Simulation summary

Calculations on Mo substituting for Cu in CuSiO3 (space group Pmma) (1 in 6) with r²SCAN+rVV10 (remark: not the ground state) yield a substitution energy E_sub of 0.85 eV.

With optPBE-vdW, we obtain for a neutral Nb vacancy (site 1 of 3) in Zr4TaNb3N8 (space group Amm2) (32-atom cell, from the pure elements) (remark: doubtful: it includes the strain energy of another functional's geometry) a defect formation energy of 1.76 eV.

Calculations on hexagonal Al3Pd2RhZr3 (space group No. 189) with PET-MAD-S 1.6 (machine-learned potential) (remark: doubtful: it relaxed to a cell whose proportions differ from the given one's by over 8%) yield a lowest Γ-point phonon frequency excluding acoustic modes (imaginary reported as negative) of 108.7 cm⁻¹.

Calculations on HfZr2S2Te3Se (space group Cm) with optB88-vdW (remark: doubtful: it includes the strain energy of another functional's geometry) yield an enthalpy of formation of -1.34 eV/atom.

With DFT (r2SCAN), we obtain for a neutral Zn vacancy in PbHgZn2Te4 (space group Pmm2) (32-atom cell, from the pure elements) a defect formation energy of 1.48 eV.

With r²SCAN+rVV10+SOC, we obtain for TiCu6Al6 (space group C2/m) an electronic density of states near the Fermi level (within about 0.4 eV) of 0.308 states/eV per atom.

With PET-OMat-S (machine-learned potential), we obtain for monoclinic CdHg2S4Zn (space group No. 8) a bulk elastic modulus of 54 GPa.

With hybrid DFT (HSE06), we obtain for the (11-20) surface of La2Ni2GeSi (space group P-6m2) (4.1 Å film) an electronic density of states near the Fermi level (within about 0.2 eV) of 0.711 states/eV per atom.